Calculated properties

Q: What does r²SCAN+rVV10 give for ZrBr4 adsorbed on hydroxylated α-Al2O3(0001), with 15.3 bridging OH per nm² (coverage 0.73 per nm², intact)?
A: The minimum Zr-O distance between adsorbate Zr and surface O is 2.23 Å, the O-H(surf)···Br hydrogen bond length (shortest, H···Br) is 2.30 Å and the largest Δd(Br-Zr) on adsorption is 0.254 Å.

Q: What does RPBE on r²SCAN+rVV10 geometries give for Ca single atom on suspended monolayer h-BN containing a four-atom vacancy cluster (N + 3 nearest neighbours) (remark: the same calculation in r2SCAN+rVV10 missed its lab check)?
A: The adsorption energy at the most stable site, relative to the isolated atom (positive = bound) is 7.06 eV and the ΔE_min (ref. adatom on pristine sheet) is -7.16 eV.